First-principles data

| formula | symmetry | functional | remark | mixing energy relative to Mg2HfPb and Mg2ZrPb in the P4/mmm structure [meV/atom] |
|---|---|---|---|---|
| ordered Mg2Hf0.75Zr0.25Pb | I4/mmm | rev-vdW-DF2 | doubtful: it includes the strain energy of another functional's geometry | 0.009 |